AgHgSbS3 in Cc by GGA-PBEsol -> atomic volume 22.3 A^3/atom